Calculated properties

Q: What does DFT-r2SCAN give for intermetallic LaRhIr (space group Imma)?
A: The real part of the dielectric constant at a wavelength of 633 nm is -12 and the imaginary part of the dielectric function at 633 nm is 27.

Task: estimate the DFT-r2SCAN result for intermetallic LaCu2Ga5 (space group Immm).
Answer: real part of the dielectric constant at a wavelength of 633 nm -7.3 and imaginary part of the dielectric function at 633 nm 35

Task: estimate the DFT-r2SCAN result for hafnium titanium carbide (HfTi3C4) (space group Pm-3m).
Answer: real part of the dielectric constant at a wavelength of 633 nm 6.1 and imaginary part of the dielectric function at 633 nm 18

Q: What does DFT-r2SCAN give for intermetallic MgMnGa2 (space group P4/mmm)?
A: The real part of the dielectric constant at a wavelength of 633 nm is -8.6 and the imaginary part of the dielectric function at 633 nm is 32.

Q: What does DFT-r2SCAN give for Cu3AsSeS3 (space group Cm)?
A: The real part of the dielectric constant at a wavelength of 633 nm is 8.8 and the imaginary part of the dielectric function at 633 nm is 6.0.

Q: What does DFT-r2SCAN give for NbWMo2 (space group Fm-3m)?
A: The real part of the dielectric constant at a wavelength of 633 nm is -3.0 and the imaginary part of the dielectric function at 633 nm is 22.

Task: estimate the DFT-r2SCAN result for intermetallic TaMn2Pt (space group P4/mmm).
Answer: real part of the dielectric constant at a wavelength of 633 nm 11 and imaginary part of the dielectric function at 633 nm 32

Task: estimate the DFT-r2SCAN result for intermetallic V5Cr3 (space group P4/mmm).
Answer: real part of the dielectric constant at a wavelength of 633 nm 6.9 and imaginary part of the dielectric function at 633 nm 29

Q: What does DFT-r2SCAN give for intermetallic La8AgGa2 (space group C2/m)?
A: The real part of the dielectric constant at a wavelength of 633 nm is -9.7 and the imaginary part of the dielectric function at 633 nm is 24.

Q: What does DFT-r2SCAN give for intermetallic ZrMnNi (space group Imma)?
A: The real part of the dielectric constant at a wavelength of 633 nm is -0.02 and the imaginary part of the dielectric function at 633 nm is 23.

Task: estimate the DFT-r2SCAN result for nickel telluride (Ni3Te2) (space group P21/m).
Answer: real part of the dielectric constant at a wavelength of 633 nm -5.1 and imaginary part of the dielectric function at 633 nm 11

Task: estimate the DFT-r2SCAN result for strontium palladium phosphide (Sr2Pd6P3) (space group P-62m).
Answer: real part of the dielectric constant at a wavelength of 633 nm 1.8 and imaginary part of the dielectric function at 633 nm 17

Task: estimate the DFT-r2SCAN result for intermetallic Y4IrAg3 (space group P4/mmm).
Answer: real part of the dielectric constant at a wavelength of 633 nm -3.6 and imaginary part of the dielectric function at 633 nm 7.9

Q: What does DFT-r2SCAN give for intermetallic Sc4TaIr5 (space group P4/mmm)?
A: The real part of the dielectric constant at a wavelength of 633 nm is -6.0 and the imaginary part of the dielectric function at 633 nm is 14.

Task: estimate the DFT-r2SCAN result for intermetallic Sc5Mg2Pd2Ga (space group P4/mbm).
Answer: real part of the dielectric constant at a wavelength of 633 nm -3.4 and imaginary part of the dielectric function at 633 nm 16

Task: estimate the DFT-r2SCAN result for intermetallic HfVIr (space group Imma).
Answer: real part of the dielectric constant at a wavelength of 633 nm 3.2 and imaginary part of the dielectric function at 633 nm 28

Q: What does r²SCAN+rVV10 give for RbBaAg2Te4 (space group I4mm)?
A: The real part of the dielectric constant at a wavelength of 633 nm is 1.5 and the imaginary part of the dielectric function at 633 nm is 0.71.

Task: estimate the r²SCAN+rVV10 result for GeTe (space group R-3m).
Answer: real part of the dielectric constant at a wavelength of 633 nm 21 and imaginary part of the dielectric function at 633 nm 16

Q: What does DFT-r2SCAN give for intermetallic Co2CrGa (space group Fm-3m)?
A: The real part of the dielectric constant at a wavelength of 633 nm is 21 and the imaginary part of the dielectric function at 633 nm is 24.

Q: What does r²SCAN+rVV10 give for platinum iridium telluride (PtIrTe4) (space group P2/m)?
A: The real part of the dielectric constant at a wavelength of 633 nm is 2.2 and the imaginary part of the dielectric function at 633 nm is 22.

Task: estimate the DFT-r2SCAN result for Ti2CrGe2 (space group P4/mbm).
Answer: real part of the dielectric constant at a wavelength of 633 nm 11 and imaginary part of the dielectric function at 633 nm 24

Task: estimate the DFT-r2SCAN result for intermetallic TaNb6Bi (space group Pm-3).
Answer: real part of the dielectric constant at a wavelength of 633 nm -3.0 and imaginary part of the dielectric function at 633 nm 27

Task: estimate the DFT-r2SCAN result for intermetallic Sr2NiGa7 (space group P-4m2).
Answer: real part of the dielectric constant at a wavelength of 633 nm -1.7 and imaginary part of the dielectric function at 633 nm 29

Q: What does DFT-r2SCAN give for Ac2Ag2In (space group Cmmm)?
A: The real part of the dielectric constant at a wavelength of 633 nm is -2.9 and the imaginary part of the dielectric function at 633 nm is 16.

Task: estimate the DFT-r2SCAN result for intermetallic CaYNi4 (space group F-43m).
Answer: real part of the dielectric constant at a wavelength of 633 nm -7.0 and imaginary part of the dielectric function at 633 nm 17

Q: What does DFT-r2SCAN give for intermetallic La6NiGa2 (space group P-62m)?
A: The real part of the dielectric constant at a wavelength of 633 nm is -12 and the imaginary part of the dielectric function at 633 nm is 23.

Task: estimate the DFT-r2SCAN result for intermetallic Zr5Pt3 (space group P63/mcm).
Answer: real part of the dielectric constant at a wavelength of 633 nm 4.8 and imaginary part of the dielectric function at 633 nm 22

Task: estimate the DFT-r2SCAN result for intermetallic CaYZn2 (space group Fm-3m).
Answer: real part of the dielectric constant at a wavelength of 633 nm 1.0 and imaginary part of the dielectric function at 633 nm 12

Q: What does DFT-r2SCAN give for ScMg4Zn7 (space group P3m1)?
A: The real part of the dielectric constant at a wavelength of 633 nm is -18 and the imaginary part of the dielectric function at 633 nm is 34.

Task: estimate the DFT-r2SCAN result for intermetallic Hf2Be17 (space group R-3m).
Answer: real part of the dielectric constant at a wavelength of 633 nm 1.7 and imaginary part of the dielectric function at 633 nm 21

Q: What does DFT-r2SCAN give for Ti3NbGa2 (space group P4/mmm)?
A: The real part of the dielectric constant at a wavelength of 633 nm is 0.81 and the imaginary part of the dielectric function at 633 nm is 28.

Task: estimate the DFT-r2SCAN result for intermetallic Mg2Ag2Zn15 (space group R-3m).
Answer: real part of the dielectric constant at a wavelength of 633 nm -17 and imaginary part of the dielectric function at 633 nm 34